Calculated properties

crystal; space group; theory; calculated density [g/cm³]; E_coh [eV/atom]; N(E_F) [per eV per atom]
SrN4; #139; r2SCAN; 3.06; 4.52; 0.617